When InSbO₂ (P6₃/mmc, hexagonal) is calculated with v2-sregTM, the electronic DOS in a window of about ±0.2 eV centered on the Fermi energy is 0.153 states/eV per atom.

When Pb4Cd2Se3Te3 (Cm) is calculated with PBEsol, the reciprocal of the direction-averaged inverse hole effective mass is 0.197 m₀, the isotropic shear modulus μ (Hill approximation) is 20.81 GPa, the Young's modulus (Voigt–Reuss–Hill average) is 55.03 GPa, the νH is 0.322 and the longitudinal wave velocity of the polycrystalline aggregate is 3.133 km/s.